Compound & Method & Remark & Reaction energy relative to isolated adsorbed species, without coadsorbate interactions [eV] \\
\hline
decomposition of chemisorbed or physisorbed CCHNH$_2$ to surface-bound CCHNH and H on Co/Si-terminated CoSi$_2$(110) & optB88-vdW//rev-vdW-DF2 & not checked against measurements & -0.14 \\